DFT results

compound, system, method, remark, result
single Ca atom on freestanding 1H-phase MoTe2 monolayer with two Te vacancies on opposite faces at nearest sites, saddle-point geometry for through-sheet diffusion, r2SCAN+rVV10, -, "atom–sheet distance, measured from the sheet's mid-plane 2.09 Å; q_Bader(Ca) 1.40 e; Hirshfeld spin moment of Ca 0.08 Bohr magnetons; total spin magnetic moment 2 Bohr magnetons; shortest Ca-Te distance 3.14 Å; shortest Ca-Mo distance 3.18 Å"
one C atom on free-standing monolayer h-BN with a four-atom hole (one B and its three neighbours), at the transition state for passing through, r2SCAN+rVV10, "bonds of the sheet break open; the top is no saddle, but the path's highest minimum", distance along the surface normal from the sheet mid-plane 0.12 Å; q_Bader(C) -1.48 e; site-projected magnetic moment of C inside its PAW sphere 0.82 Bohr magnetons; shortest distance between the guest C and the B atoms of the sheet 1.49 Å; maximum atomic displacement in the sheet 0.34 Å; energy penalty for distortion of the host sheet 1.42 eV
one Pb atom on free-standing monolayer 1H-MoTe2 with one Mo vacancy, at its deepest site, r2SCAN+rVV10, -, "atom–sheet distance, measured from the sheet's mid-plane 0.00 Å; q_Bader(Pb) 0.67 e; Hirshfeld spin moment of Pb 0.00 Bohr magnetons; total spin magnetic moment 2 Bohr magnetons; shortest Pb-Te distance 2.98 Å"
isolated Pb atom on substrate-free 1T-SnS2 single layer with a cross-layer S vacancy pair on nearest-neighbour top and bottom sites, saddle-point geometry for through-sheet diffusion, r2SCAN+rVV10, -, "atom–sheet distance, measured from the sheet's mid-plane 3.25 Å; q_Bader(Pb) 0.98 e; Hirshfeld spin moment of Pb 0.00 Bohr magnetons; total spin magnetic moment 0.0 Bohr magnetons; shortest Pb-S distance 2.59 Å; structural deformation energy of the sheet 3.67 eV"
"Br-graphene system (single atom, defect-free sheet, no substrate)", at the landing position, r2SCAN+rVV10, -, distance along the surface normal from the sheet mid-plane 3.10 Å; q_Bader(Br) -0.44 e; site-projected magnetic moment of Br inside its PAW sphere 0.34 Bohr magnetons; shortest distance between the guest Br and the C atoms of the sheet 3.10 Å; maximum atomic displacement in the sheet 0.03 Å
one Ga atom on free-standing monolayer 1H-MoS2 with three empty S columns about one ring, at the transition state for passing through, r2SCAN+rVV10, -, "atom–sheet distance, measured from the sheet's mid-plane 0.00 Å; q_Bader(Ga) -0.12 e; Hirshfeld spin moment of Ga 0.02 Bohr magnetons; total spin magnetic moment 1 Bohr magnetons; shortest Ga-Mo distance 2.35 Å; structural deformation energy of the sheet 1.51 eV"
one N atom on free-standing monolayer h-BN with a six-atom hole (one ring), at the landing position, r2SCAN+rVV10, -, distance along the surface normal from the sheet mid-plane 0.06 Å; q_Bader(N) -0.71 e; site-projected magnetic moment of N inside its PAW sphere 0.52 Bohr magnetons; shortest distance from the guest N to the sheet's N 1.41 Å; shortest distance between the guest N and the B atoms of the sheet 1.61 Å; maximum atomic displacement in the sheet 0.47 Å
one He atom on free-standing graphene with a trivacancy, at the transition state for passing through, r2SCAN+rVV10, -, distance along the surface normal from the sheet mid-plane 0.00 Å; lateral separation from the defect centre 0.20 Å; q_Bader(He) -0.03 e; shortest distance between the guest He and the C atoms of the sheet 1.90 Å; guest-induced pore widening (mean lateral shift of the nearest atoms away from the guest) 0.08 Å; maximum atomic displacement in the sheet 0.11 Å